Calculations on the Ti-Ag compound Ti5Ag (space group Cmmm, No. 65) with r²SCAN yield a n(Ti 3d) per atom summed over filled states of 2.9, an occupied Ti 3d band center relative to the Fermi level of -1.13 eV, a n(Ag 4d) per atom summed over filled states of 9.7 and an occupied Ag 4d band center relative to the Fermi level of -5.24 eV.

With r²SCAN, we obtain for the iron silicide Fe25Si9 (space group P-3, No. 147) a n(Fe 3d) per atom summed over filled states of 6.8, an occupied Fe 3d band center relative to the Fermi level of -2.68 eV, a n(Si 3p) per atom summed over filled states of 3.2 and an occupied Si 3p band center relative to the Fermi level of -4.63 eV.

With r2SCAN+rVV10, we obtain for the barium vanadium selenide Ba2VSe5 (space group Cm, No. 8) a n(Ba 5p) per atom summed over filled states of 6.0, an occupied Ba 5p band center relative to the Fermi level of -13.01 eV, a n(V 3d) per atom summed over filled states of 3.8, an occupied V 3d band center relative to the Fermi level of -2.52 eV, a n(Se 4p) per atom summed over filled states of 4.8 and an occupied Se 4p band center relative to the Fermi level of -2.42 eV.

Calculations on the nickel platinum antimonide Ni12PtSb3 (space group P4/mmm, No. 123) with r²SCAN yield a n(Ni 3d) per atom summed over filled states of 8.9, an occupied Ni 3d band center relative to the Fermi level of -1.97 eV, a n(Pt 5d) per atom summed over filled states of 9.1, an occupied Pt 5d band center relative to the Fermi level of -3.77 eV, a n(Sb 5s) per atom summed over filled states of 1.6 and an occupied Sb 5s band center relative to the Fermi level of -11.04 eV.

Calculations on the Y-Pd-Zn compound Y4Pd2Zn5 (space group P2/m, No. 10) with r²SCAN yield a n(Y 4d) per atom summed over filled states of 2.4, an occupied Y 4d band center relative to the Fermi level of -2.03 eV, a n(Pd 4d) per atom summed over filled states of 9.3, an occupied Pd 4d band center relative to the Fermi level of -3.63 eV, a n(Zn 3d) per atom summed over filled states of 10 and an occupied Zn 3d band center relative to the Fermi level of -7.27 eV.

Calculations on Co4Ir3 (space group I4/mmm) with r²SCAN yield a n(Co 3d) per atom summed over filled states of 7.6, an occupied Co 3d band center relative to the Fermi level of -3.22 eV, a n(Ir 5d) per atom summed over filled states of 8.0 and an occupied Ir 5d band center relative to the Fermi level of -3.67 eV.

Calculations on VSBr (space group P21/m, No. 11) with r2SCAN+rVV10 yield a n(V 3d) per atom summed over filled states of 3.7, a DOS-weighted average of E − E_VBM over occupied V 3d states of -2.21 eV, a n(S 3p) per atom summed over filled states of 4.6, a DOS-weighted average of E − E_VBM over occupied S 3p states of -3.33 eV, a n(Br 4p) per atom summed over filled states of 5.4 and a DOS-weighted average of E − E_VBM over occupied Br 4p states of -3.96 eV.

With r²SCAN, we obtain for the calcium yttrium sulfide CaY2S3 (space group P-3m1, No. 164) a n(Y 4d) per atom summed over filled states of 2.2, a n(S 3p) per atom summed over filled states of 4.9 and an occupied S 3p band center relative to the Fermi level of -5.27 eV.

Calculations on the Zn-Ga-Al compound Zn4Ga2Al (space group R-3m, No. 166) with r²SCAN yield a n(Zn 3d) per atom summed over filled states of 10, an occupied Zn 3d band center relative to the Fermi level of -7.85 eV, a n(Ga 4s) per atom summed over filled states of 1.3, an occupied Ga 4s band center relative to the Fermi level of -5.86 eV, a n(Ga 4p) per atom summed over filled states of 2.4 and an occupied Ga 4p band center relative to the Fermi level of -4.40 eV.

With r2SCAN+rVV10, we obtain for C20H10Cl6O2 (space group P-1, No. 2) a n(C 2p) per atom summed over filled states of 2.6, a DOS-weighted average of E − E_VBM over occupied C 2p states of -4.90 eV, a n(H 1s) per atom summed over filled states of 0.7, a DOS-weighted average of E − E_VBM over occupied H 1s states of -5.60 eV, a n(O 2p) per atom summed over filled states of 4.5 and a DOS-weighted average of E − E_VBM over occupied O 2p states of -3.96 eV.

With r²SCAN, we obtain for the scandium rhodium copper silicide ScRhCuSi2 (space group I-4m2, No. 119) a n(Sc 3d) per atom summed over filled states of 1.9, an occupied Sc 3d band center relative to the Fermi level of -2.08 eV, a n(Rh 4d) per atom summed over filled states of 8.5, an occupied Rh 4d band center relative to the Fermi level of -3.25 eV, a n(Cu 3d) per atom summed over filled states of 9.7 and an occupied Cu 3d band center relative to the Fermi level of -3.86 eV.

Calculations on Ba3Ag4In2 (space group C2/m) with r²SCAN yield a n(Ba 5p) per atom summed over filled states of 6.0, an occupied Ba 5p band center relative to the Fermi level of -14.09 eV, a n(Ag 4d) per atom summed over filled states of 9.9, an occupied Ag 4d band center relative to the Fermi level of -4.83 eV, a n(In 5s) per atom summed over filled states of 1.6 and an occupied In 5s band center relative to the Fermi level of -5.28 eV.